Calculated properties

When cubic BeHg3Te4 in P-43m, no. 215 is calculated with SevenNet-0 (machine-learned potential), the volume is 32.6 Å³ per atom. When HfPdCuSi2 in I-4m2 is calculated with v2-sregTM, the density of states within about 0.2 eV of the Fermi level is 0.265 states/eV per atom. When Sc_Ti in cubic gadolinium titanate (Gd2Ti2O7) in Fd-3m, no. 227 (1 in 8) is calculated with M05-2X, the net spin moment of the cell is 55 μB and the largest spin moment on one atom is 6.979 μB. When the tetragonal SrRhSn(100) surface in P4/nmm, no. 129 (13.4 Å film) is calculated with HSEsol, the density of states within about 0.2 eV of the Fermi level is 0.430 states/eV per atom. When neutral V_Ge (site 1 of 3) in monoclinic SnGe5Te6 in Pm, no. 6 (24-atom cell, from the pure elements) is calculated with HSE06 (remark: doubtful: it includes the strain energy of another functional's geometry), the formation energy is 0.61 eV. When triclinic YSc6InSiN7 in P1, no. 1 (close pair) is calculated with PBEsol (remark: doubtful: the reference from which the result counts may be unsound), the interaction energy of the pair (negative for attraction) is -3.947 eV. We ran r2SCANh on Y_Sc in orthorhombic ScGaAlN3 in Cmc2_1, no. 36 (1 in 4) and found that its computed widest gap near the Fermi level is 3.853 eV and its computed gap between filled and empty levels is 3.853 eV. We ran PET-OMat-S+D3(BJ) (machine-learned potential) on S_Se in orthorhombic Cs2Li2ZrSe4 in C222, no. 21 (1 in 16) and found that its substitution energy is -0.40 eV. When the orthorhombic ordered In0.6Al0.4P0.8As0.2(010) surface in Imm2, no. 44 (8.1 Å film) is calculated with vdW-DF2, the electron affinity is 4.11 eV. We ran BEEF-vdW on a neutral Ca vacancy in Ca2CoIn8 in P4/mmm (33-atom cell, from the pure elements) (remark: doubtful: it includes the strain energy of another functional's geometry) and found that its formation energy is 1.45 eV. We ran SevenNet-l3i5 (machine-learned potential) on monoclinic Ag3HfF7 in Cm, no. 8 and found that its formation energy is -2.33 eV per atom. We ran PBEsol on the (311) surface of Ti3Sb in Pm-3m (12.4 Å film) and found that its work function is 3.78 eV.